When PdCu6Au [P-6m2] is calculated with DFT-r2SCAN, the field gradient Vzz (Pd) is 0.86 ×10²¹ V/m², the field gradient's asymmetry (Pd) is 0.00, the quadrupole coupling size (Pd) is 13.7 MHz and the highest NQR line (Pd) is 4.12 MHz. When Cs2MnF5 [P4/mmm] is calculated with r²SCAN+U, the field gradient Vzz (Cs) is 11.4 ×10²¹ V/m², the field gradient's asymmetry (Cs) is 0.31, the quadrupole coupling size (Cs) is 0.946 MHz, the highest NQR line (Cs) is 0.201 MHz, the field gradient Vzz (Mn) is -5.49 ×10²¹ V/m² and the field gradient's asymmetry (Mn) is 0.00. We ran r²SCAN+rVV10 on ordered CdSe0.5S0.5 [P-4m2] and found that its field gradient Vzz (Cd) is -1.04 ×10²¹ V/m², its field gradient's asymmetry (Cd) is 0.87, its field gradient Vzz (Se) is 2.99 ×10²¹ V/m², its field gradient's asymmetry (Se) is 0.00, its field gradient Vzz (S) is -1.38 ×10²¹ V/m² and its field gradient's asymmetry (S) is 0.00. We ran r²SCAN+rVV10 on SrLaTeSe [R3m] and found that its field gradient Vzz (Sr) is -0.27 ×10²¹ V/m², its field gradient's asymmetry (Sr) is 0.00, its quadrupole coupling size (Sr) is 1.97 MHz, its highest NQR line (Sr) is 0.328 MHz, its field gradient Vzz (La) is 0.06 ×10²¹ V/m² and its field gradient's asymmetry (La) is 0.00.